| Compound | Symmetry | System | Theory | Remark | Result |
|---|---|---|---|---|---|
| intermetallic CoAl | Pm-3m | free-standing 0.96 nm diameter [100] nanowire, Al9Co9 per period, 18 atoms in total | DFT-PBEsol | - | density of states at the Fermi level 0.595 states/(eV atom) |
| Ru2Al3 | I4/mmm | randomly placed interstitial O atoms, 3.0 per 100 lattice sites | r2SCAN on PBEsol geometries | - | density of states at the Fermi level 0.24 states/(eV atom) |
| intermetallic CuAl2 | I4/mcm | free-standing 0.83 nm diameter [001] nanowire, Al12Cu6 per period, 18 atoms in total | PBEsol on rescaled r2SCAN geometries | - | density of states at the Fermi level 0.341 states/(eV atom) |
| CoSi | P213 | free-standing 0.42 nm diameter [111] nanowire, 10 atoms per repeat, as Co5Si5 | RPBE on rescaled r2SCAN geometries | partly reconstructed from the ideal cut; a lower magnetic state may have been missed | density of states at the Fermi level 0.890 states/(eV atom) |
| RuAl | Pm-3m | free-standing 1.12 nm thick (111) film, 13 atomic layers, both faces Al-terminated, with 6.5 Cl atoms/nm² adsorbed in an ordered layer on the top face | RPBE on rescaled r2SCAN geometries | - | density of states at the Fermi level (per atom of the conductor) 1.02 states/(eV atom) |
| TaN (tantalum nitride) | Fm-3m | randomly placed Al atoms on Ta sites, c = 2.9/100 per lattice site, or 6% relative to Ta sites only | r2SCAN on PBEsol geometries | the perfect host distorts too | density of states at the Fermi level 0.29 states/(eV atom) |
| Ru2Si (ruthenium silicide) | Pnma | randomly placed Si atoms on Ru sites, c = 6.2/100 per lattice site, or 9% relative to Ru sites only | DFT-PBEsol | - | density of states at the Fermi level 0.66 states/(eV atom) |
| Ru65C35 with an amorphous structure | - | liquid-quenched | LDA on PBEsol geometries | some light atoms bonded to each other; not fully relaxed; a learned potential made the glass | density of states at the Fermi level 0.76 states/(eV atom) |
| Ag | Fm-3m | free-standing 1.42 nm thick (111) film, 6-atomic-layer-thick film | PBEsol on rescaled r2SCAN geometries | - | density of states at the Fermi level 0.278 states/(eV atom) |
| Ir | Fm-3m | free-standing 1 nm diameter [100] nanowire, periodic cell containing 21 atoms | PBEsol on rescaled r2SCAN geometries | - | density of states at the Fermi level 0.827 states/(eV atom) |
| NbSi2 (niobium silicide) | P6_222 | randomly placed Si vacancies, c = 5.8/100 per lattice site, or 9% relative to Si sites only | r2SCAN on PBEsol geometries | - | density of states at the Fermi level 0.35 states/(eV atom) |
| Cu | Fm-3m | free-standing 1.99 nm diameter [110] nanowire, 69 atoms per repeat | RPBE on rescaled r2SCAN geometries | - | density of states at the Fermi level 0.364 states/(eV atom) |
| MoP (molybdenum phosphide) | P-6m2 | free-standing 1.11 nm thick (0001) film, 7 atomic planes, Mo termination on each side, ordered N adsorption on the top surface at 5.5 atoms nm⁻² | RPBE on rescaled r2SCAN geometries | - | density of states at the Fermi level (per atom of the conductor) 0.751 states/(eV atom) |
| Ti | P6_3/mmc | randomly placed interstitial N atoms, c = 12.0/100 per lattice site | LDA on PBEsol geometries | - | density of states at the Fermi level 0.79 states/(eV atom) |
| intermetallic NiAl | Pm-3m | free-standing 1.21 nm thick (110) film, slab of 6 atomic layers, ordered F adlayer (8.6 atoms/nm²) on the top surface | PBEsol on rescaled r2SCAN geometries | - | density of states at the Fermi level (per atom of the conductor) 0.521 states/(eV atom) |
| W54Si36N10 with an amorphous structure | - | liquid-quenched | LDA on PBEsol geometries | a learned potential made the glass | density of states at the Fermi level 0.48 states/(eV atom) |